AM05 run on Ge₇S₂SeTe₄ (Cm, monoclinic), neutral S antisite on the Ge site (S_Ge) (site 7 of 7), 42-atom cell, from the pure elements (remark: doubtful: it includes the strain energy of another functional's geometry) finished: formation energy = 1.18 eV
HSE06 run on LaYSeS (R3m), neutral S vacancy, 28-atom cell, from the pure elements (remark: doubtful: it includes the strain energy of another functional's geometry) finished: formation energy = 4.87 eV
GGA-PBEsol run on niobium mononitride (P6̄2m, hexagonal), neutral missing Nb atom (V_Nb) (3-fold site), 36-atom cell, N-rich finished: formation energy = 2.17 eV
r²SCAN run on CaCo₃B₂ (P6/mmm, hexagonal), neutral C in an interstitial position (Cᵢ), 36-atom cell, from the pure elements finished: formation energy = 1.91 eV
r2SCAN+SOC run on Sr2Cu4AlGe3 (P-4m2), neutral Cu vacancy (site 2 of 3), 30-atom cell, from the pure elements (remark: doubtful: it includes the strain energy of another functional's geometry) finished: formation energy = 1.08 eV
r²SCAN run on FeCo₄Pt₅ (Pmmm, orthorhombic), neutral H in an interstitial position (Hᵢ), 40-atom cell, from the pure elements finished: formation energy = 0.40 eV
r²SCAN run on SrRhIrGe₂ (I4̄m2, tetragonal), neutral missing Rh atom (V_Rh), 25-atom cell, from the pure elements finished: formation energy = 1.69 eV
HSE06 run on SrYPt2Ga2 (C2/m), neutral Sr vacancy, 24-atom cell, from the pure elements (remark: doubtful: it includes the strain energy of another functional's geometry) finished: formation energy = 3.31 eV
optPBE-vdW run on Mn₃Ge (I4/mmm, tetragonal), neutral missing Ge atom (V_Ge), 32-atom cell, Mn-rich (remark: doubtful: it includes the strain energy of another functional's geometry) finished: formation energy = 2.22 eV
r2SCAN+D4 run on BaThP₂O₈ (C2/c, monoclinic), neutral missing Th atom (V_Th), 48-atom cell, from the pure elements finished: formation energy = 20.12 eV
PET-OMat-S (machine-learned potential) run on Zr₂TiNbN₄ (P4mm, tetragonal), neutral missing Ti atom (V_Ti), 32-atom cell, from the pure elements finished: formation energy = 2.17 eV
GGA-PBEsol run on ordered Hg₀.₅Zn₀.₅Se (Pmn2₁, orthorhombic), neutral missing Zn atom (V_Zn), 32-atom cell, from the pure elements finished: formation energy = 2.75 eV
PET-OMat-S (machine-learned potential) run on BaMg₂MnSe₄ (P2₁/m, monoclinic), neutral missing Se atom (V_Se) (next to 4 Mg), 32-atom cell, from the pure elements finished: formation energy = 3.01 eV
r2SCAN+D3(BJ) run on BeCd₃S₂Te₂ (R3m, rhombohedral), neutral missing Be atom (V_Be), 32-atom cell, from the pure elements (remark: doubtful: it includes the strain energy of another functional's geometry) finished: formation energy = 2.64 eV
HSE06 run on SrMg₃SnN₄ (Cm, monoclinic), neutral missing Mg atom (V_Mg) (site 3 of 3), 27-atom cell, from the pure elements (remark: doubtful: it includes the strain energy of another functional's geometry) finished: formation energy = 6.34 eV
r²SCAN run on GaB₄P₄Sb (I4̄, tetragonal), neutral Ga antisite on the Sb site (Ga_Sb), 40-atom cell, from the pure elements finished: formation energy = 1.62 eV
r²SCAN run on Fe₃Pt₄PdNi₄ (Pm, monoclinic), neutral C in an interstitial position (Cᵢ), 24-atom cell, from the pure elements finished: formation energy = 1.55 eV
HSE06 run on YRhAl₅ (P4/mmm, tetragonal), neutral missing Rh atom (V_Rh), 56-atom cell, from the pure elements (remark: doubtful: it includes the strain energy of another functional's geometry) finished: formation energy = 4.48 eV
SevenNet-0 (machine-learned potential) run on Zr2TaC2 (C2/c), neutral Zr interstitial, 30-atom cell, from the pure elements finished: formation energy = 3.65 eV
GGA-PBEsol run on Y₂IrPdC (P4/mmm, tetragonal), neutral missing Ir atom (V_Ir), 40-atom cell, from the pure elements finished: formation energy = 3.64 eV
LDA run on Au₅Ag₄In₂ (Pbam, orthorhombic), neutral Au antisite on the In site (Au_In), 44-atom cell, from the pure elements (remark: doubtful: it includes the strain energy of another functional's geometry) finished: formation energy = 0.60 eV
PET-MAD-S 1.6 (machine-learned potential) run on HfAgZn (P6̄2m, hexagonal), neutral missing Ag atom (V_Ag) (next to 2 Ag, 6 Hf and 3 Zn), 27-atom cell, from the pure elements finished: formation energy = 1.13 eV
r²SCAN run on TiMn₂Al (Fm3̄m, cubic), neutral missing Ti atom (V_Ti), 32-atom cell, from the pure elements (remark: doubtful) finished: formation energy = 2.23 eV
SG4 run on La₆P₅S (C2/m, monoclinic), neutral missing La atom (V_La) (site 2 of 2), 36-atom cell, from the pure elements (remark: doubtful: it includes the strain energy of another functional's geometry) finished: formation energy = 5.99 eV
rVV10 run on TaMoS₃Te (Imm2, orthorhombic), neutral Mo antisite on the Te site (Mo_Te), 24-atom cell, from the pure elements (remark: doubtful: the cell, or its vacuum, may be too small for this result) finished: formation energy = 2.41 eV
AM05 run on MgCd₂Zn₃Te₆ (Pmm2, orthorhombic), neutral missing Te atom (V_Te) (site 4 of 6), 24-atom cell, from the pure elements (remark: doubtful: it includes the strain energy of another functional's geometry) finished: formation energy = 3.29 eV
SevenNet-0 (machine-learned potential) run on ScSi₂NbO₈ (I4̄, tetragonal), neutral missing Nb atom (V_Nb), 48-atom cell, from the pure elements finished: formation energy = 15.35 eV
GGA-PBEsol run on YSc₄AlN₆ (Cm, monoclinic), neutral missing N atom (V_N) (next to 2 Al and 4 Sc), 24-atom cell, from the pure elements finished: formation energy = 3.23 eV
r²SCAN run on Co3Zn (P-6m2), neutral Co vacancy (next to 9 Co and 3 Zn), 36-atom cell, Zn-rich finished: formation energy = 1.64 eV
PET-MAD-S 1.6 (machine-learned potential) run on Ca2CuN2 (I4/mmm), neutral Cu-on-Ca antisite, 25-atom cell, from the pure elements finished: formation energy = 4.08 eV
HSE06 run on Cr₂FeGaN (P4/mmm, tetragonal), neutral Cr antisite on the Fe site (Cr_Fe), 30-atom cell, from the pure elements (remark: doubtful: it includes the strain energy of another functional's geometry) finished: formation energy = -0.37 eV
SevenNet-l3i5 (machine-learned potential) run on Mg4Au2Sn (R-3m), neutral Mg-on-Au antisite, 28-atom cell, from the pure elements finished: formation energy = 1.83 eV